First-principles data

crystal; space group; theory; remark; result
CoNi2Ge2; C2/m; r2SCAN meta-GGA; -; "largest atomic moment 0.87 μB; magnetisation 0.00 T; size of the spin polarisation at Fermi level 0.00 %; lead of parallel spins over the best other order -16 meV per magnetic atom"
Lu3Mn2Si3; Cmcm; r2SCAN meta-GGA; -; "largest atomic moment 3.28 μB; magnetisation 0.00 T; size of the spin polarisation at Fermi level 0.00 %; lead of parallel spins over the best other order -71 meV per magnetic atom"
CuTiO2(TeO3); P21/c; r2SCAN+rVV10; -; "largest atomic moment 0.66 μB; magnetisation 0.00 T; lead of parallel spins over the best other order -7.9 meV per magnetic atom"
Cs2AgMnCl6; I4/mmm; HSE06 hybrid DFT; -; "largest atomic moment 3.78 μB; magnetisation 0.16 T; lead of parallel spins over the best other order 9 meV per magnetic atom"
Au2RuO5; Pnnm; r2SCAN meta-GGA; -; "largest atomic moment 0.63 μB; magnetisation 0.00 T; lead of parallel spins over the best other order -75 meV per magnetic atom"
Cr4Ga17Ge4; I4/m; r2SCAN meta-GGA; -; "largest atomic moment 2.37 μB; magnetisation 0.00 T; size of the spin polarisation at Fermi level 0.00 %; lead of parallel spins over the best other order -137.8 meV per magnetic atom"
Mn2Pd; Cmcm; r2SCAN meta-GGA; -; "largest atomic moment 3.97 μB; lead of parallel spins over the best other order -235 meV per magnetic atom"
Cr4GaGeC2; P63/mmc; r2SCAN meta-GGA; the magnetic order is undecided; "largest atomic moment 2.02 μB; magnetisation 0.00 T; size of the spin polarisation at Fermi level 0.00 %; lead of parallel spins over the best other order -61 meV per magnetic atom"
Th3Mn3Fe8B4; P6/mmm; r2SCAN meta-GGA; the magnetic order is undecided; "largest atomic moment 2.74 μB; magnetisation 1.11 T; size of the spin polarisation at Fermi level 77 %; lead of parallel spins over the best other order 1 meV per magnetic atom"
FeCuC; P21/m; r2SCAN meta-GGA; -; "largest atomic moment 2.82 μB; size of the spin polarisation at Fermi level 48 %"
MgRu; C2221; r2SCAN meta-GGA; -; "largest atomic moment 0.93 μB; magnetisation 0.09 T; size of the spin polarisation at Fermi level 25 %; lead of parallel spins over the best other order 8 meV per magnetic atom"
Co2Fe6VO8(PO4)3; C2; r2SCAN+U; -; "largest atomic moment 3.95 μB; magnetisation 0.00 T; lead of parallel spins over the best other order -66 meV per magnetic atom"